According to GFN1-xTB (tight binding), an atomically thin sheet of Ge (germanium) has a density of states within about 0.2 eV of the Fermi energy of 0.112 states/eV per atom. According to DFT-PBEsol, Cd₂KLaO₄ (space group P4/mmm) has a formation energy from the elements of -1.74 eV/atom. At the SevenNet-l3i5+D3(BJ) (machine-learned potential) level, GaIn₂O₆Sc (space group R3) shows a VRH shear modulus G of 67.18 GPa, a polycrystalline Young's modulus (Hill) of 178.2 GPa, a second-order elastic constant C11 of 288.4 GPa, a second-order elastic constant C12 of 149.9 GPa, a second-order elastic constant C13 of 114.6 GPa and a second-order elastic constant C33 of 228.7 GPa. At the RPBE level, CuAu-ordered Ga2PAs (space group P-4m2) shows a lowest optical-branch frequency at the BZ center (negative for an imaginary mode) of 86.92 1/cm.